According to DFT-r2SCAN, Ba3Mg2Cu2As4 (space group P-3m1, #164) (+2% uniaxial deformation along [11-20], cell otherwise fixed) has an E_strain of 3.114 meV per atom and a uniaxial stress σ (positive in tension) of 1.984 GPa.
At the DFT-r2SCAN level, Ca4Sb2S (space group I-42d, #122) (biaxial ε∥ = +1%, (001) plane) shows an E_strain of 1.642 meV per atom and a direction-averaged in-plane stress σip (positive for tension) of 0.961 GPa.
At the rev-vdW-DF2 level, ethenetetracarbonitrile (C6N4) (space group P2_1/c, #14) (biaxial ε∥ = +0.8%, (010) plane) shows an E_strain of -0.069 meV per atom and a direction-averaged in-plane stress σip (positive for tension) of 0.137 GPa.
At the MACE-MPA-0 (machine-learned potential) level, NiAgCu6 (space group Pmm2) (+2% biaxial strain in the (010) plane, other dimensions held) shows an E_strain of 9.024 meV per atom and a direction-averaged in-plane stress σip (positive for tension) of 5.346 GPa.
At the DFT-PBEsol level, Ba3Sc2Bi4 (space group C2/m, #12) (biaxial ε∥ = +1.5%, (100) plane) shows an E_strain of 2.513 meV per atom and a direction-averaged in-plane stress σip (positive for tension) of 0.756 GPa.
At the DFT-HSE06 level, UMn2Ge2 (space group I4/mmm, #139) (biaxial ε∥ = +3.6%, (001) plane) (remark: doubtful) shows an E_strain of 20.15 meV per atom and a direction-averaged in-plane stress σip (positive for tension) of 4.176 GPa.
At the MACE-MPA-0 (machine-learned potential) level, Au4Ga3Bi3 (space group P3m1, #156) (biaxial ε∥ = -0.5%, (0001) plane) shows an E_strain of 0.185 meV per atom and a direction-averaged in-plane stress σip (positive for tension) of -0.237 GPa.
According to DFT-r2SCAN, CdGaSbS (space group R3m) (-1.5% biaxial strain in the (11-20) plane) has an E_strain of 4.576 meV per atom and a direction-averaged in-plane stress σip (positive for tension) of -1.670 GPa.